Task: estimate the DFT-r2SCAN result for ZrTiS2Se2 in Pm (remark: doubtful: it includes the strain energy of another functional's geometry).
Answer: ΔH_f -1.50 eV/atom

Task: estimate the DFT-PBE result for the (100) surface of TiNbO4 in I-4m2 (3.9 Å film).
Answer: mean distance to the closest neighbouring atom 1.885 angstrom, film thickness (nucleus to nucleus) 2.352 angstrom and shortest nearest-neighbor distance 1.807 angstrom

Task: estimate the DFT-PBEsol result for the (10-11) surface of Al3Ni2 in R-3m (4.7 Å film).
Answer: WF 4.37 eV

Task: estimate the DFT-PBEsol result for the (10-10) surface plane of Au5CuSn6 in P-3m1 (slab thickness = 11.2 Å).
Answer: density of states within about 0.2 eV of the Fermi energy 0.498 states/eV per atom

Q: What does DFT-PBE give for a Hf dopant on a Nb site (next to 3 C and 3 O) in Nb2CO in P-62m (Hf doping level: 5.56%)?
A: The density of states within about 0.4 eV of the Fermi energy is 0.169 states/eV per atom.

Q: What does DFT-PBEsol give for a nanosheet of tungsten diselenide?
A: The electron affinity χ is 3.46 eV.

Task: estimate the PBE+D3(BJ) result for a sheet of 1T-HfSe2 in P-3m1 (3 layers).
Answer: IP 5.44 eV

Q: What does DFT-PBEsol give for a neutral Al-site vacancy (site 3 of 4) in InAl4Sb5 in Cm (supercell of 30 atoms) (remark: doubtful)?
A: The total spin magnetic moment of the cell is 0.214 Bohr magnetons and the maximum local spin moment is 0.026 Bohr magnetons.

Q: What does AM05 give for the (110) surface plane of Mn3Zn2Al in P4/mmm (slab thickness = 5.8 Å)?
A: The WF is 3.88 eV.

In the lab, Sb2Se3 (Pnma) shows a formation enthalpy of -127.7 kJ/mol, or -0.2647 eV/atom (298 K).
Task: estimate the r2SCAN+D4 result for Sb2Se3 in Pnma (remark: doubtful: it includes the strain energy of another functional's geometry).
Answer: ΔH_f -0.28 eV/atom

Q: What does DFT-PBEsol give for a neutral Li interstitial in Si2CGe in P-4m2 (32-atom cell, from the pure elements)?
A: The defect formation energy is 0.41 eV.

Task: estimate the r2SCAN+rVV10 result for TaZrTe4 in P2/m (remark: doubtful: it includes the strain energy of another functional's geometry).
Answer: ΔH_f -0.68 eV/atom